Simulation summary

| Crystal | Symmetry | Functional | Average atomic basin volume of cobalt from Bader analysis [Å³] | Average atomic basin volume of rhodium from Bader analysis [Å³] | Average atomic basin volume of iridium from Bader analysis [Å³] |
|---|---|---|---|---|---|
| Co3RhIr12 | P4/mmm | r2SCAN | 9.3 | 12.5 | 14.9 |